Computed values

1. PbGe4S2Se3 (space group R3m): HSE mean electron mass 0.24 electron masses
2. Hf2SnPtS8 (space group P3m1): optB88-vdW mean electron mass 0.55 electron masses
3. BeCa3O4 (space group I-42m): GGA-PBEsol mean electron mass 0.42 electron masses
4. Mg2SnGeAs4 (space group I-4): DFT-LDA mean electron mass 0.06 electron masses
5. K2MgH3F (space group Immm): GGA-PBEsol mean electron mass 0.52 electron masses
6. Pb3ZnSe2Te2 (space group Amm2): r²SCAN (remark: doubtful) mean electron mass 0.20 electron masses
7. CsKS (space group F-43m): GGA-PBEsol mean electron mass 0.35 electron masses
8. B5P2AsBiSb (space group P1): r²SCAN (remark: doubtful) mean electron mass 0.29 electron masses
9. Hg4Be3Se2Te5 (space group R3m): HSE mean electron mass 0.07 electron masses
10. BeHg4Te5 (space group I-4): mBJ mean electron mass 0.06 electron masses
11. Al4NP2As (space group P-4m2): MGGAC mean electron mass 0.30 electron masses
12. LaY3In4S12 (space group Pm): r²SCAN mean electron mass 0.78 electron masses
13. phase III KNO3, +0.5% equibiaxial strain in (10-10): GGA-PBEsol mean electron mass 2.57 electron masses
14. Pb3Hg2Se5 (space group R3m): DFT-LDA (remark: doubtful: the gap is so narrow that the bands may be inverted) mean electron mass 0.13 electron masses
15. SrZrP2O8 (space group C2/m): PBEsol+U mean electron mass 1.79 electron masses
16. RbPbI3 (space group I4/mcm): GGA-PBEsol mean electron mass 0.17 electron masses
17. Lu2Zr2S7 (space group Fd-3m): TASK mean electron mass 0.42 electron masses
18. MgTlSb (space group P4/nmm): r²SCAN mean electron mass 0.22 electron masses
19. MgHgS2 (space group Pmc2_1): HSEsol mean electron mass 0.19 electron masses
20. MgHg2Zn3S6 (space group Cm): r2SCAN+rVV10 mean electron mass 0.17 electron masses
21. Pb3SrTa2O9 (space group P6_3/m): GGA-PBEsol mean electron mass 3.19 electron masses
22. Na2AgF3 (space group Immm): GGA-PBEsol mean electron mass 0.53 electron masses
23. Ti4Ir3RhSb4 (space group P-43m): GGA-PBEsol mean electron mass 0.63 electron masses
24. Pb5ZnS3Se3 (space group R3): GGA-PBEsol mean electron mass 0.50 electron masses